| Crystal | Symmetry | Case | Functional | Average DOS within approximately ±0.2 eV of the Fermi level [states/eV per atom] | Spin polarization near the Fermi level [%] | max. atomic spin moment ms [Bohr magnetons] |
|---|---|---|---|---|---|---|
| orthorhombic FeCoB | Ima2 | +1.5% biaxial strain in the (001) plane | DFT (PBE) | 0.705 | -23.74 | 2.000 |